Simulation summary

According to DD-PBE0 on HSE06 geometries, a Cd atom occupying an Al lattice site in aluminum nitride (AlN) (charge 0, spin 1/2, about C3v symmetry, nucleus: N with 3 Al at 1.90 Å and 1 Cd at 2.26 Å, with the most spin) has a ¹⁴N Fermi contact hyperfine constant of 15.8 MHz, a nitrogen-14 anisotropic hyperfine parameter (A∥ − a)/2 of 28.1 MHz, a ¹⁴N quadrupole coupling constant e²qQ/h of 5.18 MHz and a ∫(ρ↑ − ρ↓) dV over the atom's Voronoi cell of 0.578 electrons.